Simulation summary

When In3Al2P3Sb2 (space group R3m) is calculated with hybrid DFT (HSE06), the calculated band gap is 0.24 eV.

When Cs4Ba3SrAs2Sb2 (space group #42) is calculated with hybrid DFT (HSE06) (remark: doubtful: it includes the strain energy of another functional's geometry), the energy of mixing from Cs2Sr2AsSb and Cs2Ba2AsSb in the P4mm structure is 2.029 meV/atom.